Simulation summary

Ga₄AsN₃ (P4̄3m); PW91; theoretical occupied-unoccupied gap: 0.000 eV
YScInN₃ (P3m1), (112̄0) face, 10.1 Å film; BLYP; electron affinity χ: 2.21 eV
GaAl₅N₆ (P3m1), Si_N center (site 5 of 6), 1 in 24; DFT (PBEsol); substitution energy E_sub: 6.56 eV
ordered Hf₀.₂₅Zr₀.₇₅Se₂ (P3̄m1), ultrathin sheet, 3 layers; PBE+D3(BJ); ionization potential: 5.47 eV
ZrAsPS₆ (Pm); DFT (PBE); average distance between P and its 4 nearest neighbours: 2.135 Å; average distance between As and its 4 nearest neighbours: 2.252 Å
arsenic triselenide (As₂Se₃), neutral Va_Se center (site 2 of 3) in a sheet, 30-atom cell; r2SCAN meta-GGA; electron affinity χ: 4.58 eV
GeSc2Se2Te2 (Imm2), (100) surface, 8.5 Å film; optB88-vdW; ionization potential: 4.91 eV
FeCoNi2 (Pmmm), (110) surface, 8.0 Å film; DFT-LDA; work function φ: 5.15 eV
CaHgF2I2 (R-3m), (11-20) surface, 5.9 Å film; DFT (PBEsol); ⟨dNN⟩: 2.404 Å; z_max − z_min of the slab's atomic positions: 5.336 Å; minimum interatomic distance: 2.150 Å
ordered In₀.₇₅Ga₀.₂₅Te (P3m1), Cd_In center (site 2 of 3), 16.7% Cd; PBE+D3(BJ) (remark: doubtful); M_tot per cell: 0.098 μ_B; largest on-site spin moment: 0.048 μ_B
ordered GaSe₀.₇₅S₀.₂₅ (P3m1), neutral Va_Se center (site 1 of 3), 32-atom cell, from the pure elements; PBE+D3(BJ); energy of formation: 2.80 eV
rutile tungsten dioxide (P4₂/mnm), (100) face, 10.0 Å film; DFT (PBE); ⟨dNN⟩: 1.938 Å; z_max − z_min of the slab's atomic positions: 10.08 Å; minimum interatomic distance: 1.879 Å
SiC₃ (P4̄m2); MEAM (force field); cell volume per atom: 7.0 Å³/atom
Al₂NP (R3̄m); r2SCAN meta-GGA; mean density of states in a window of roughly ±0.2 eV centred on EF: 0.181 states/eV per atom; average vF: 8.370 10⁵ m/s
In2AlP2As (P3m1), (11-20) surface, 10.4 Å film; r2SCAN+D3(BJ); ionization potential: 5.52 eV
Ga2TeSe (P63mc); PBE+D3; average electron effective mass: 0.12 m₀
ScAgP2S6 (P-31c), sheet, 2 layers; r2SCAN+D3(BJ); electron affinity χ: 4.11 eV
TaHgS₂ (R3̄m); PET-MAD-S 1.6 (machine-learned potential); formation energy per atom: -0.89 eV/atom
TaTi₃Si₄ (Pmmm), Zr_Ti center (site 2 of 3), 8.33% Zr; r2SCAN meta-GGA; unit-cell parameter a: 3.615 Å; lattice parameter b: 4.400 Å; unit-cell edge length c: 7.551 Å; ⟨d⟩ from the doped site to its 12 NNs: 2.860 Å; relative change in volume per atom: 1.323 %
Co₂Ni₃ (Immm); MEAM (force field) (remark: without LO-TO splitting); top zone-centre optical mode: 328 1/cm
SnBi₂Te₄, I_Te center (6-fold site) in a sheet, 6.25% I; r2SCAN meta-GGA; work function φ: 3.99 eV
HfCoNiSi₂ (C2/m); r2SCAN meta-GGA; mean density of states in a window of roughly ±0.4 eV centred on EF: 0.585 states/eV per atom
Cr₂MoO₉ (Cmmm); DFT (PBEsol); formation energy per atom: -1.54 eV/atom
Ca₈Bi₃SbO₂ (Amm2); r2SCAN meta-GGA; cell volume per atom: 26.4 Å³/atom